Q: What does RPBE give for the (001) surface of orthorhombic As2 Ni1 Ta1 (space group Pnma)?
A: The ΔE_H (RPBE) is -0.13 eV.

Q: What does RPBE give for the (011) surface of orthorhombic Bi1 Ge2 Pd6 (space group Pnma)?
A: The ΔE_H (RPBE) is -0.02 eV.

Q: What does RPBE give for the (001) surface of triclinic As1 Cu24 S5 Se6 (space group P1) (slab: large) (remark: relaxed again to a c axis 11% longer than its try's)?
A: The ΔE_H (RPBE) is 0.52 eV.

Q: What does RPBE give for the (100) surface of orthorhombic Co1 Ni1 Sn3 (space group Pnma)?
A: The ΔE_H (RPBE) is -0.06 eV.